compound & symmetry & system & functional & remark & result & expt. \\
\hline
GaCd2AgS4 & Pmn21 & - & at 0 K, r2SCAN & - & max. clamped EO coefficient r_ij 3.17 pm/V; max. n³r^S/ε (ε parallel to the field) 4.79 pm/V; maximum clamped electro-optic figure of merit n³r 44.1 pm/V & - \\
GaBr2 & Pnna & - & HSE06 hybrid DFT & - & computed E_g (direct) 4.37 eV; ρ 3.45 g cm⁻³; formation energy with respect to competing phases 18 meV/atom & GaBr2 (phase not stated): density = 3.471 g/cm³ \\
CuZr4O2 & Cmcm & - & DFT (PBEsol) & - & B_0 177 GPa & - \\
antifluorite Rh2As & - & - & DFT (PBEsol) & - & B_0 219 GPa & - \\
NiFe8 & I4/mmm & - & r2SCAN meta-GGA & - & largest atomic magnetic moment 2.89 μB; saturation magnetization 2.48 T; absolute spin polarisation at the Fermi level 38 %; energy of the lowest non-ferromagnetic order relative to the ferromagnetic state 240 meV per magnetic atom & - \\
SmV2O9I & Pbcm & - & r2SCAN meta-GGA & 4f moments left out & net spin moment 0.00 μB/atom & - \\
Cu10MgSr & Pmmm & - & r2SCAN meta-GGA & - & E_form -0.03 eV atom⁻¹ & - \\
Zr2Sb(001) surface & I4/mmm & - & r2SCAN meta-GGA & - & E_surf 1.28 J m⁻² & - \\
CaB2O4(I) & - & (001)-oriented surface & r2SCAN meta-GGA & - & E_surf 0.44 J m⁻² & - \\
ZnMg2S3 & Cmc21 & temperature: 600, bands: hse06, carriers: holes, doping: 19 & phonons at Γ and the response to a field (r2SCAN+rVV10) & - & static dielectric constant used in AMSET 6.9; ħω_po 49 meV & - \\
Sc6CAs2(100) surface & P21/c & - & r2SCAN meta-GGA & - & E_surf 1.13 J m⁻² & - \\
Cd2Ge2As3P & C2 & - & an optimally tuned hybrid with spin-orbit coupling & - & computed band gap 0.72 eV & - \\
AgPS3(021) surface & C2/m & - & r2SCAN+rVV10 & perhaps lowered by a distortion & E_surf 0.28 J m⁻² & - \\
Nb5TiC5 & Cm & - & r2SCAN meta-GGA & - & product of bulk resistivity and electron mean free path 18.9 10⁻¹⁶ Ω m²; best-axis resistivity scaling figure of merit ρ_0 × λ 17.3 10⁻¹⁶ Ω m²; resistivity times electron mean free path along the axis where the product is largest 20.7 10⁻¹⁶ Ω m²; net transport spin polarization along the majority-spin direction 0.00 % & - \\
K2GeSe3 & P-1 & - & Boltzmann equation in the hybrid HSE06 & - & κ_C/(κ_P + κ_C) at 300 K (phonon BTE, HSE06) 32.48 %; κ_L,max/κ_L,min at 300 K (HSE06, BTE) 1.57; lowest directional lattice thermal conductivity at 300 K from the Boltzmann transport equation with HSE06 0.32 W/m-K; mode-averaged relative phonon linewidth ⟨Γ/ω⟩ (HSE06 + BTE, 300 K) 7.71 %; κ_l,avg (HSE06, T = 300 K) 0.414 W/m-K & - \\
In2GeTe & I-42d & start: r²SCAN & GW (G0W0 from r2SCAN) & - & computed band gap 0.44 eV & - \\
Ti4ScN5 & R-3m & - & r2SCAN meta-GGA & - & volume 9.8 A^3/atom & - \\
Ba3GeO & Pnma & - & r2SCAN+rVV10 & - & volume 30.5 A^3/atom & - \\
AgGa(SeO4)2 & C2/m & (001) surface & r2SCAN meta-GGA & may be polar & E_surf 0.93 J m⁻² & - \\
SnY2Se & I41/amd & - & r2SCAN meta-GGA & - & volume 27.3 A^3/atom & - \\
Ga4Ru3Ni & Im-3m & - & r2SCAN+rVV10 & - & E_form -0.39 eV atom⁻¹ & - \\
wolframite-type MoMnO4 & - & - & r2SCAN+U+rVV10 & - & ρ 5.26 g cm⁻³; formation energy with respect to competing phases -83 meV/atom & MoMnO4 (α, C2/m): density = 4.05 g/cm³ (297 K, pycnometry) \\
Rh4Ru5 & R-3m & - & r2SCAN+rVV10, from the optical spectrum & - & intraband plasma energy ħω_p 7.45 eV & - \\
SrLaFeSnO6 & P21 & - & HSE06, on the structure from r2SCAN+U & - & electronic part of the relative permittivity (ε_el) 4.44 & - \\
pilsenite (Bi4Te3) & R-3m & - & vdW-DF3-opt2 & - & ρ 8.36 g cm⁻³; formation energy with respect to competing phases -10 meV/atom; density of states at the Fermi energy 0.02 per eV per atom & density = 8.45 g/cm³ (pilsenite) \\
L12 CuNi3(110) surface & - & - & r2SCAN meta-GGA & - & E_surf 2.33 J m⁻² & - \\
IrNa4O4 & I4/m & - & r2SCAN meta-GGA & - & E_form -1.44 eV atom⁻¹ & - \\
AuSb & Fm-3m & - & Eliashberg theory (on r2SCAN's linear response, with PBEsol's spin-orbit correction) & - & Sommerfeld constant from r2SCAN with any spin-orbit coupling correction included 4.24 mJ/(mol K²); r2SCAN superconducting critical temperature from the anisotropic Eliashberg equations with any spin–orbit coupling (SOC) correction applied 4.4 K; λ_ep 0.90; r2SCAN superconducting transition temperature from isotropic Eliashberg theory including any spin-orbit correction 4.3 K; relative spread of the superconducting gap over the Fermi surface (r2SCAN, with any SOC correction) 39 %; r2SCAN London penetration depth λ_L in the clean limit, including any SOC correction 28 nm & - \\
A15 AuV3(211) surface & - & - & r2SCAN meta-GGA & - & E_surf 2.26 J m⁻² & - \\
BiSb3Te3 & R-3m & - & r2SCAN+rVV10 & without scattering by electrons; metallic, and in good metals electrons carry most of the heat; the lattice part leaves out scattering by electrons, so may be too high & Tr(κ_L)/3 of the isotopically pure material at 300 K (BTE, r2SCAN functional) 1.51 W/m-K & - \\
ZnSrOTe & P63mc & - & Boltzmann equation in r2SCAN & - & relative coherence contribution to the lattice thermal conductivity at 300 K (BTE, r2SCAN) 1.25 %; κ_ph anisotropy (most conductive over least conductive direction) at T = 300 K in r2SCAN 2.55; lowest directional κ_L at 300 K (r2SCAN) 2.31 W/m-K; mean phonon Γ/ω (r2SCAN, 300 K) 1.5 %; κ_l,avg (300 K, phonon BTE, r2SCAN) 4.69 W/m-K & - \\
Cs2LiNbTe4 & Fddd & (012) surface & r2SCAN+rVV10 & - & E_surf 0.22 J m⁻² & - \\